Formula	Symmetry	Functional	Average volume per atom [Å^3/atom]
BiCuO2	P63/mmc, hexagonal	PBEsol+U	17.3
CdHg3ZnS5	R3m, rhombohedral	DFT-PBEsol	23.9
HfFe4Pd	F-43m, cubic	DFT-PBEsol	12.9
Al4PN2Sb	Pm, monoclinic	SevenNet-0 (machine-learned potential)	15.9